formula & symmetry & method & remark & result \\
\hline
monoclinic PdSiP & C2/m & r²SCAN & - & real part of the dielectric function at 633 nm 10; imaginary dielectric function ε2(633 nm) 15 \\
orthorhombic La2MgIr2 & Immm & r²SCAN & - & volume-normalised absorption cross-section of a small spherical particle in water over 400–700 nm 12 μm²/μm³; volume-normalised absorption cross-section of a small spherical particle in water over 700–1350 nm 6.8 μm²/μm³ \\
ZnAl & Cm & r²SCAN & - & Zn 3d partial density of states at the Fermi level per eV per Zn atom 0.012; Al 3p partial density of states at the Fermi level per eV per Al atom 0.28 \\
triclinic ZnCr2VO6 & P1 & r2SCAN+U & - & incompressibility 210 GPa \\
BiSn2Te3 & Immm & r2SCAN+rVV10 & - & density of states at the Fermi level 0.39 per eV per atom \\
trigonal KTlRuBr6 & P-31c & r2SCAN+rVV10 & - & ΔE_hull 71 meV atom⁻¹; atomisation energy per atom 2.93 eV per atom; mass per unit volume 4.75 g/cm³; E_form (SOC) -0.818 eV per atom \\
Sn6AsTe3S2 & C2/m & r2SCAN+rVV10 & - & S 3p partial density of states at the Fermi level per eV per S atom 0.19 \\
rhombohedral Fe2CuAl2 & R-3m & r²SCAN & - & Im ε_inter at ħω = 3 eV 12; Im ε_inter at ħω = 5 eV 12 \\
monoclinic Pd2Te2Se & P21/m & r²SCAN & - & Vzz at the Se nucleus 4.63 ×10²¹ V/m²; asymmetry parameter η of the Se EFG tensor 0.95 \\
hexagonal K3TaF8 & P63mc & r2SCAN shifted to the HSE06 gap & - & long-wavelength limit of the optical refractive index n∞ 1.48; high-frequency dielectric constant 2.18; index of refraction at 589 nm 1.48; Δn(λ → ∞) 0.007; birefringence (λ = 589 nm) 0.007; Abbe number 84 \\
monoclinic KTl3V2Cl9 & C2/m & r2SCAN+U+rVV10 shifted to the HSE06 gap & - & computed offset of the absorption onset above the band gap 0.03 eV; direct optical absorption onset E_onset at 10 μm⁻¹ 0.39 eV; coefficient of direct absorption for 589 nm light 0.00 per μm; ideal solar cell efficiency η (thickness L = 0.5 μm, direct absorption) 1.1 % \\
BaSn2Te3 & P-3m1 & r2SCAN+rVV10 shifted to the HSE06 gap & - & ordinary refractive index at 589 nm 5.83; refractive index at 589 nm for light polarized along c 5.07 \\
orthorhombic Y4Ga2O9 & Pbcn & r²SCAN & - & Vzz at the Ga nucleus -3.99 ×10²¹ V/m²; asymmetry parameter η of the Ga EFG tensor 0.91; magnitude of CQ(Ga) 16.5 MHz; highest NQR transition frequency for Ga 9.33 MHz \\
tetragonal Ca2LaMgN & P4/mmm & r2SCAN+rVV10 & - & formation energy per atom -0.61 eV per atom \\
C16H14N2O5 & P-1 & r2SCAN+rVV10 & - & mean Bader charge on carbon atoms 0.07 e; mean Bader charge on hydrogen atoms 0.11 e; mean Bader charge on oxygen atoms -0.64 e; mean Bader charge on nitrogen atoms 0.33 e \\
Ta4Pt5Ge5 & I-4 & r²SCAN & - & me* (DOS) 1.1 m_e; effective DOS Nc (T = 300 K) 2.7e+19 per cm³; energy separation to the next conduction band 0.23 eV; valence-band hole effective mass 1.7 m_e; DOS effective mass m*_DOS (holes) 5.9 m_e; Nv at room temperature 3.6e+20 per cm³ \\
tetragonal ordered AlSb0.5As0.5 & P-4m2 & r2SCAN+rVV10 & - & Vzz at the Al nucleus -0.22 ×10²¹ V/m²; asymmetry parameter η of the Al EFG tensor 0.05; magnitude of CQ(Al) 0.766 MHz; highest NQR transition frequency for Al 0.230 MHz; Vzz at the Sb nucleus 4.00 ×10²¹ V/m²; asymmetry parameter η of the Sb EFG tensor 0.00 \\
rhombohedral Tl2SrV2O7 & R32 & r²SCAN & - & me* (DOS) 10 m_e; effective DOS Nc (T = 300 K) 8.5e+20 per cm³; energy separation to the next conduction band 0.00 eV; valence-band hole effective mass 1.1 m_e; DOS effective mass m*_DOS (holes) 1.7 m_e; Nv at room temperature 5.5e+19 per cm³ \\
orthorhombic PuClF2 & Cmcm & r2SCAN+U & - & size of the spin moment per plutonium atom with spin-orbit interaction included 4.35 μB; total spin moment M_spin with spin–orbit coupling (SOC) 4.86 μB per formula unit \\
monoclinic AgMn3O8 & C2/m & r2SCAN+U & - & Ag 4d partial density of states at the Fermi level per eV per Ag atom 0.30; Mn 3d partial density of states at the Fermi level per eV per Mn atom 0.16; O 2p partial density of states at the Fermi level per eV per O atom 0.13 \\
tetragonal CrNi12Sb3 & P4/mmm & r²SCAN & - & average Bader volume of Cr 10.0 Å3; average Bader volume of Ni 11.4 Å3; average Bader volume of Sb 16.1 Å3 \\
monoclinic NiFe2I8 & C2/m & r2SCAN+U+rVV10 & - & largest magnetic moment from the spin density integrated over an atomic sphere 3.78 μB \\
rhombohedral Au4Al2Sn & R-3m & r²SCAN & metallic, and in good metals electrons carry most of the heat & K/μ 4.85; longitudinal speed of sound 3.33 km s⁻¹; S-wave velocity VS 1.34 km s⁻¹; average sound velocity 1.52 km s⁻¹; Debye temperature (ΘD) 168 K; minimum phonon thermal conductivity 0.47 W/(m·K) \\
monoclinic Y6As2PTe3 & C2/m & r2SCAN+rVV10 & - & worst-axis resistivity scaling figure of merit ρ0 × λ 47.6 ×10⁻¹⁶ Ω m² \\